First-principles data

## gas-phase dissociative ionization e⁻ + NMe2Pr → (CH3)2NCHCH2CH3⁺ + H + 2 e⁻, parent molecule: N,N-dimethylpropylamine
PBE0-D3(BJ)//ωB97X-D3(BJ) results
thermochemical threshold at 0 K: 8.81 eV

## electron-impact ion-pair formation from gas-phase W(PH$_3$) giving PH$_3$⁺ + W⁻
CCSD(T)//ωB97X-D3(BJ) results
remark: not checked against measurements; includes a large, rough spin-orbit shift; a ground state's spin is unsure; the neutral has a lower form
thermochemical threshold at 0 K: 9.58 eV

## F⁻-mediated hydrolysis of the Si–O linkage in the SiO$_2$ model compound Si(OSiH$_3$)F$_2$-OSiH$_3$ under aqueous conditions, plus 3 explicit H2O, etchant conc. 1 M, proceeding associatively
ωB97M-V/SMD//B3LYP-D4 results
remark: this method missed its lab check
gas-phase electronic component of the free-energy barrier at 25 °C: -65.7 kJ mol⁻¹
solvation contribution to the Gibbs free energy of activation (implicit solvent, 25 °C): 34.1 kJ mol⁻¹
zero-point energy contribution to the Gibbs free energy of activation at 25 °C: 11.0 kJ mol⁻¹
thermal enthalpy component of the free energy barrier at 25 °C: -2.8 kJ mol⁻¹
−TΔS contribution to ΔG‡ at 25 °C: 64.7 kJ mol⁻¹

## α-aluminium oxide, defect pair of a silicon-for-aluminum substitution and interstitial hydrogen, charge 0, atom: O with 3 Al at 1.74 to 1.82 Å and 1 O at 2.27 Å, 1.8 Å from the defect
r2SCAN results
ground-state partial charge on oxygen from Bader analysis: -1.64 e
Δq$_{Bader}$(O) relative to the pristine bulk: 0.03 e

## an adlayer of NO on Al-terminated γ-TiAl(110), 1.37 nm² cell
r²SCAN+rVV10//rev-vdW-DF2 results
remark: not checked against measurements; at best metastable in rev-vdW-DF2; the energy of spin polarization is rev-vdW-DF2's; the slab's lower magnetic state isn't used
average E$_{ads}$ at 9.5 adsorbates/nm², negative for exothermic adsorption: -3.09 eV

## glassy InGaZnO$_4$, H atom (neighbours Zn at 1.63 Å (which has 3 O), In at 2.09 Å (5 O), In at 2.44 Å (5 O); nearest O at 2.63 and 2.75 Å) at an O vacancy holding one H (charge +1; as H on metal; the missing O was bonded to 3 In and 1 Zn; nearest metals Zn at 1.8 Å, In at 2.2 Å, In at 2.3 Å, In at 2.5 Å and Zn at 3.0 Å)
r2SCAN results
remark: such values missed their lab check, which had only other elements; a learned potential made the glass
²H NMR quadrupolar coupling parameter C_Q: 0.053 MHz
asymmetry parameter η of the electric field gradient tensor: 0.43

## wurtzite CdSe in P63mc, O on Se's site
HSE06 results
only stable charge state: 0.00 e

## pristine GaN(10$\bar{1}$0), surface Ga atom (bonded to 4 N; 0.8 Å below the surface's top heavy atom; one of 6 alike)
PBEsol ΔSCF on r²SCAN+rVV10 geometries results
remark: its lab check passed, but had no case like this; its calibration, in a metal, may not carry over
Ga 2p3/2 CEBE (vs. vacuum, calibrated to one measured line): 1121.18 eV